Task: estimate the SevenNet-0+D3(BJ) (machine-learned potential) result for Al₄InN₂P₃ (space group R3m) ((0001) in-plane biaxial strain of +2%, no out-of-plane cell relaxation).
Answer: strain energy per atom 9.088 meV atom⁻¹ and mean in-plane stress (negative in compression) 4.135 GPa

Q: What does PBEsol0 give for In4Ga4Se7Te (space group P3m1)?
A: The theoretical E_g is 1.51 eV.

Task: estimate the rev-vdW-DF2 result for S₆SnTaZr (space group Cm) (-0.5% (001) biaxial strain).
Answer: D(E) averaged from about 0.2 eV below to about 0.2 eV above E_F 0.247 states/eV per atom, strain energy per atom 0.340 meV atom⁻¹ and mean in-plane stress (negative in compression) -0.419 GPa

Task: estimate the GFN1-xTB (tight binding) result for Cu7Ag (space group P-6m2) (+1.5% biaxial strain in the (10-10) plane, other dimensions held).
Answer: strain energy per atom 3.532 meV atom⁻¹ and mean in-plane stress (negative in compression) 2.400 GPa

Q: What does MS1 give for MnAu2Sn (space group Fm-3m) (+1.5% uniaxial strain along [111], other dimensions held)?
A: The magnetic moment is 1.09 Bohr magnetons per atom.

Q: What does r²SCAN give for InPdSn (space group P4mm) (P = 4 GPa) (remark: doubtful)?
A: The D(E) averaged from about 0.2 eV below to about 0.2 eV above E_F is 0.415 states/eV per atom.

Task: estimate the r²SCAN+rVV10 result for Al₄Rh₂Ru (space group R3m).
Answer: formation energy from the elements -0.38 eV atom⁻¹

Q: What does PET-OMat-S (machine-learned potential) give for ordered PbS₀.₂₅Se₀.₇₅ (space group Cmmm)?
A: The formation energy from the elements is -0.56 eV atom⁻¹.

Task: estimate the r²SCAN result for D023 MnPd₃ (space group I4/mmm) (remark: not the ground state).
Answer: D(E) averaged from about 0.2 eV below to about 0.2 eV above E_F 0.713 states/eV per atom, electron spin polarization in an energy window around E_F -32.30 % and maximum atom-resolved spin moment 4.304 μB
Experiment gives it an ordered moment of 4.1 μB (tetragonal, for Mn, 77 K).

Task: estimate the HSE06 result for KNi₂S₂ (space group I4/mmm) (remark: doubtful: it relaxed to a cell whose proportions differ from the given one's by over 8%).
Answer: formation energy from the elements -0.59 eV atom⁻¹

Task: estimate the HSE06 result for B4P3As (space group I-42m).
Answer: theoretical E_g 1.90 eV

Q: What does HISS give for Al₃Y₂ (space group Cmcm) (keeping the Y₂Ga₃ lattice)?
A: The D(E) averaged from about 0.2 eV below to about 0.2 eV above E_F is 0.453 states/eV per atom.

Task: estimate the r²SCAN result for Hf₃N₄Nb (space group Fmmm).
Answer: D(E) averaged from about 0.4 eV below to about 0.4 eV above E_F 0.292 states/eV per atom and E − E(Pmmm ordering) -11.20 meV atom⁻¹

Q: What does SevenNet-l3i5 (machine-learned potential) give for SmBi2O4Cl (space group P4/mmm)?
A: The formation energy from the elements is -2.02 eV atom⁻¹.

Task: estimate the HSE06 result for FH₇Lu₈O₈ (space group R3m) (P = 5 GPa).
Answer: theoretical minimum direct band gap 4.353 eV and harmonic average of the effective mass of holes over crystal directions 1.115 m_e

Q: What does HSE06+D3(BJ) give for V4Se7S (space group P3m1) (spins alternating (0001) planes)?
A: The maximum atom-resolved spin moment is 1.443 μB.